crystal; method; remark; adatom–Fe bond length (shortest) at the lowest-barrier diffusion transition state [Å]; adatom height at the transition state of the easiest hop, relative to the clean surface's outermost atom [Å]; atoms-in-molecules (AIM) charge at the saddle point of the minimum-barrier hop [e]; absolute Hirshfeld spin moment of the adatom at the saddle point of the easiest hop [Bohr magnetons]
single Mo atom adsorbed on Fe(110); RPBE; functionals disagree on its spin; 2.17; 1.60; 0.19; 1.38